MACE-MPA-0 (machine-learned potential) predicts that orthorhombic Bi$_2$TeO$_6$ (Cmce) (+1% uniaxial strain along [010]) has an energy relative to the unstrained cell of 0.400 meV/atom and a uniaxial stress, positive in tension of 0.934 GPa.
PBEsol+SOC predicts that rhombohedral hexalithium uranate (R$\bar{3}$m) (+3% uniaxial strain along [1-100], other dimensions held) has a computed smallest direct gap of 1.807 eV.
PET-MAD-S 1.6 (machine-learned potential) gives hexagonal Hf$_3$Pd$_2$Sn$_3$ (P$\bar{6}$2m) a formation energy of -0.5 eV per atom.
HSE06 hybrid DFT gives monoclinic Cu$_2$InAlO$_4$ (P2/m) (+1% biaxial strain in the (100) plane) a computed smallest direct gap of 2.155 eV.
GAM predicts that orthorhombic Ga$_4$Sb$_4$P$_5$As$_3$ (Pmm2) (on the lattice of Ga4Al4P5As3) has a density of states within about 0.4 eV of the Fermi level of 0.395 states/eV per atom.
r2SCAN meta-GGA predicts that orthorhombic YGeSi (Cmcm) has a volume of 21 Å³ per atom.
DFT (PBEsol) gives rhombohedral MgCoNi$_3$O$_8$ (R$\bar{3}$m) (-3% biaxial strain in the (11-20) plane) a volume of 10 Å³ per atom.
r2SCAN meta-GGA predicts that tetragonal KLaRu$_2$O$_6$ (P4/mmm) has a formation energy of -2.0 eV per atom.